Calculated properties

Ba8SrB6N12 (#221) | r2SCAN meta-GGA | formation energy: -1.2 eV/atom
LiCuGe (#129) | the RPA on the bulk modulus (on r2SCAN's orbitals) | B_RPA: 36.7 GPa